Calculated properties

| crystal | functional | remark | 0 K thermochemical limit for the reaction [eV] |
|---|---|---|---|
| electron-impact ion-pair formation of Sc⁺ and F⁻ from gas-phase ScF | B2GP-PLYP-D3(BJ)//ωB97X-D3(BJ) | not checked against measurements | 9.24 |
| gas-phase dissociative electron attachment e⁻ + Ni(OMe) → Ni + OCH3⁻ | r2SCAN-D4//ωB97X-D3(BJ) | not checked against measurements; the double hybrid and the other functionals disagree; an electronic state is unsure | 1.38 |